First-principles data

Crystal, Space group, Method, Calculated band gap Eg [eV]
Li₄Sb₂S₅, "C2/m, #12", DFT-HSE06, 0.70